Computed values

Zn substituting for Mg in MgPt2 in I41/amd (1 in 8) was studied in r²SCAN, where its electronic density of states near the Fermi level (within about 0.4 eV) equals 0.429 states/eV per atom. Within SOGGA, YCo2Zn in R3m is found to have an electronic density of states near the Fermi level (within about 0.4 eV) of 0.989 states/eV per atom, a spin polarisation near the Fermi level of -32.30 % and a maximum spin magnetic moment on a single atom of 1.327 μ_B. Sc4Ru2NiGa in R-3m was studied in WC, where its electronic density of states near the Fermi level (within about 0.4 eV) equals 0.563 states/eV per atom. Within r²SCAN, Bi substituting for Nb in Rb2NbCl6 in Fm-3m (1 in 4) is found to have a lattice parameter a of 10.20 angstrom, a ⟨d⟩ from the doped site to its 6 NNs of 2.698 angstrom and a volume change per atom of 3.842 %.